First-principles data

## SrCaIrGaO<sub>6</sub> (space group No. 8)
rMS-RPBEl results
remark: doubtful: it includes the strain energy of another functional's geometry
energy of mixing from Sr2IrGaO6 and Ca2IrGaO6 in the C2/m structure: 6.536 meV/atom